Computed values

Crystal  Case  Theory  Remark  Adsorption energy (negative if bound) [eV]
SiH2(NEt2)2 adsorbed on bare Si0.5Ge0.5(100), with buckled dimers (p(2×2))  coverage 0.41 per nm², intact  rev-vdW-DF2//r2SCAN+rVV10  the same calculation in r2SCAN+rVV10 missed its lab check; one random arrangement of the alloy  -1.52